Computed values

* α-cristobalite SiO2(101) with 4.9 single silanols per nm², etch step (*O)3Si(SH) + HCl(g) → (*O)3SiCl + H2S(g) (HCl replacing SH), 1.63 nm² cell: HSE06-D3(BJ)//r2SCAN+rVV10 with a ωB97M-V cluster correction (remark: r2SCAN+rVV10 missed its lab check on barriers; a higher saddle may lie on the way; a lower path may exist; the saddle covers only a later part of the step; the saddle covers only part of the step) backward barrier from the surface-bound products 1.65 eV
* indium gallium zinc oxide in R3m, Ge<sub>In</sub>, with the pure elements as reservoirs: r2SCAN with HSE06 band edges (remark: not checked against measurements) defect formation energy E^f for a mid-gap Fermi level -0.25 eV, most stable charge state with the Fermi level at midgap 1 e
* single Cu adatom on a coherently strained Al bilayer on a substrate of Ru(0001): r2SCAN+rVV10 (remark: the added element's arrangement is assumed) hcp-hollow energy minus fcc-hollow energy -0.007 eV